Calculated properties

crystal; symmetry; case; functional; magnetic moment [μB per atom]
Co2BiSbO6; No. 148; -; WC; 0.60
CuGa4MnSe8 (copper gallium manganese selenide); No. 160; keeping the CuIn4MnSe8 lattice; r²SCAN; 0.28
VSn2PtSe8 (vanadium tin platinum selenide); No. 156; uniaxial strain ∥ [0001]: -0.8%; rVV10; 0.11
Ti2CrN3 (titanium chromium nitride); No. 139; (001) biaxial strain, ε_∥ = -2.25%, ε_⊥ = 0; LDA; 0.27
NaPuCO5; No. 194; (11-20) in-plane biaxial strain of +2.4%; PBE0; 0.38
rutile VO2; -; +3.6% [110]/[001] shear strain; PBEsol; 0.33
Co2Ge (cobalt germanide); No. 189; -; PBEsol; 0.63
Ca3Mn2FeO9; P3m1; on the lattice of Sr3Mn2FeO9; r²SCAN; 0.27